First-principles data

BaCaO7V2 [P2_1/c] was studied in r2SCAN+U, where its K_0 equals 44 GPa.

Within r2SCAN+rVV10, BrLa5Sb4 [Immm] is found to have a K_0 of 54 GPa.